Simulation summary

formula  system  theory  remark  O 1s binding energy shift without final-state effects, relative to the O average in the defect-free film [eV]  initial-state O 1s core-level shift (CLS) from the same atom's binding energy in the pristine structure [eV]
amorphous gallium-zinc oxide (5:1 Ga:Zn)  O atom (bonded to 3 Ga; to 4 Ga without the defect; 2.88 Å from the defect) at an O vacancy with one H 3.9 Å away (charge -1; as H on metal; the missing O was bonded to 2 Ga and 2 Zn; the metals nearest to the vacant site are Ga at 1.4 Å, Ga at 1.7 Å, Ga at 2.1 Å, Ga at 3.0 Å and Ga at 3.6 Å)  DFT (r2SCAN)  not checked against measurements; a learned potential made the glass; metals trap two of the electrons; without the cell's charged background, about 0.2 eV higher per unit of positive charge; with the core hole its sign may differ  -0.29  -0.11
amorphous indium-gallium oxide (3:1 In:Ga)  O atom (bonded to 3 In and 1 Ga; 2.90 Å from the defect) at interstitial H (charge -1; as H on metal; nearest metals In at 1.8 Å, In at 2.0 Å, Ga at 2.9 Å, In at 3.1 Å and In at 3.3 Å)  DFT (r2SCAN)  not checked against measurements; a learned potential made the glass; usually not the lowest form at this charge; without the cell's charged background, about 0.2 eV higher per unit of positive charge; with the core hole its sign may differ  0.19  0.10
amorphous multicomponent oxide with In, Ga and Zn cations in a mole ratio of 2:3:1  O atom (of a hydroxyl; neighbours Ga at 1.89 Å (which has 4 O), Ga at 2.11 Å (5 O); H at 0.971 Å; 0.97 Å from the defect) at interstitial H (charge +1; as a hydroxyl; nearest metals Ga at 2.4 Å, Ga at 2.5 Å, Ga at 3.2 Å, Ga at 3.2 Å and In at 3.5 Å)  DFT (r2SCAN)  not checked against measurements; a learned potential made the glass; includes a lasting rearrangement of the glass; without the cell's charged background, about 0.2 eV higher per unit of positive charge; with the core hole its sign may differ  1.02  1.03
amorphous indium-gallium oxide (1:1 In:Ga)  O atom (bonded to 1 In and 2 Ga; 2.08 Å from the defect) at an O vacancy holding two H (charge +2; as one H on metal and a hydroxyl; the missing O was bonded to 2 In and 1 Ga; nearest metals Ga at 1.8 Å, In at 2.3 Å, In at 2.9 Å, In at 3.7 Å and Ga at 3.7 Å)  DFT (r2SCAN)  not checked against measurements; a learned potential made the glass; without the cell's charged background, about 0.2 eV higher per unit of positive charge; with the core hole its sign may differ  0.30  0.33
amorphous multicomponent oxide with In, Ga and Zn cations in a mole ratio of 3:2:1  O atom (bonded to 2 In and 2 Ga; 2.72 Å from the defect) at an O vacancy holding two H (charge 0; as two H on metals; the missing O was bonded to 2 In, 1 Ga and 1 Zn; nearest metals Zn at 1.7 Å, Ga at 2.0 Å, In at 2.8 Å, In at 2.8 Å and In at 3.2 Å)  DFT (r2SCAN)  not checked against measurements; a learned potential made the glass; includes a lasting rearrangement of the glass; with the core hole its sign may differ  0.47  0.08
amorphous gallium-zinc oxide (1:5 Ga:Zn)  O atom (bonded to 1 Ga and 2 Zn; 3.12 Å from the defect) at an O vacancy (charge +2; the missing O was bonded to 1 Ga and 3 Zn; nearest metals Ga at 2.0 Å, Zn at 2.1 Å, Zn at 2.6 Å, Zn at 2.7 Å and Ga at 3.2 Å)  DFT (r2SCAN)  not checked against measurements; a learned potential made the glass; without the cell's charged background, about 0.2 eV higher per unit of positive charge; with the core hole its sign may differ  0.55  0.48
underdense amorphous InGaZnO₄ of density 5.24 g/cm³  O atom (bonded to 3 Ga and 1 Zn; to 2 Ga and 1 Zn without the defect; 2.71 Å from the defect) at an O vacancy with one H 2.6 Å away (charge -1; as H on metal; the missing O was bonded to 2 In and 2 Zn; the metals nearest to the vacant site are In at 1.6 Å, In at 2.0 Å, Zn at 2.2 Å, Zn at 2.3 Å and Ga at 3.4 Å)  DFT (r2SCAN)  not checked against measurements; a learned potential made the glass; metals trap two of the electrons, and in HSE06 such forms are almost never as stable as charge +1; without the cell's charged background, about 0.2 eV higher per unit of positive charge; with the core hole its sign may differ  0.29  0.18
amorphous gallium-zinc oxide (1:1 Ga:Zn)  O atom (bonded to 1 Ga and 2 Zn; 2.50 Å from the defect) at interstitial H (charge +1; as a hydroxyl; nearest metals Ga at 2.4 Å, Zn at 2.6 Å, Ga at 3.2 Å, Zn at 3.4 Å and Zn at 3.6 Å)  DFT (r2SCAN)  not checked against measurements; a learned potential made the glass; includes a lasting rearrangement of the glass; without the cell's charged background, about 0.2 eV higher per unit of positive charge; with the core hole its sign may differ  -0.29  -0.05
amorphous multicomponent oxide with In, Ga and Zn cations in a mole ratio of 4:2:3  O atom (bonded to 1 In, 2 Ga and 1 Zn; 3.40 Å from the defect) at an O vacancy holding one H (charge -1; as H on metal; the missing O was bonded to 2 In and 1 Ga; nearest metals In at 1.8 Å, In at 1.8 Å, Ga at 2.1 Å, In at 3.1 Å and Ga at 3.2 Å)  DFT (r2SCAN)  not checked against measurements; a learned potential made the glass; it may ionize in a larger cell; metals trap two of the electrons, and in HSE06 such forms are almost never as stable as charge +1; without the cell's charged background, about 0.2 eV higher per unit of positive charge; with the core hole its sign may differ  0.05  -0.11
amorphous In-Ga oxide (In:Ga = 2:1)  O atom (bonded to 3 In and 1 Ga; 2.97 Å from the defect) at interstitial H (charge -1; as a hydroxyl; nearest metals Ga at 2.6 Å, In at 2.7 Å, In at 2.7 Å, In at 2.8 Å and Ga at 3.0 Å)  DFT (r2SCAN)  not checked against measurements; a learned potential made the glass; it may ionize in a larger cell; metals trap two of the electrons, and in HSE06 such forms are almost never as stable as charge +1; without the cell's charged background, about 0.2 eV higher per unit of positive charge; with the core hole its sign may differ  0.22  0.07
amorphous multicomponent oxide with In, Ga and Zn cations in a mole ratio of 5:1:6  O atom (bonded to 3 In and 1 Zn; 3.69 Å from the defect) at two interstitial H from a split H2 (charge 0; as one H on metal and a hydroxyl; the metals nearest to either H are Zn at 1.7 Å, Zn at 1.8 Å, In at 2.7 Å, Zn at 2.7 Å and Zn at 2.7 Å)  DFT (r2SCAN)  not checked against measurements; a learned potential made the glass; with the core hole its sign may differ  0.30  0.05
amorphous gallium-zinc oxide (2:1 Ga:Zn)  O atom (bonded to 2 Ga and 1 Zn; 3.76 Å from the defect) at interstitial H (charge -1; as H on metal; nearest metals Ga at 1.7 Å, Ga at 1.8 Å, Zn at 2.7 Å, Zn at 3.0 Å and Ga at 3.1 Å)  DFT (r2SCAN)  not checked against measurements; a learned potential made the glass; usually not the lowest form at this charge; without the cell's charged background, about 0.2 eV higher per unit of positive charge; with the core hole its sign may differ  -0.02  -0.04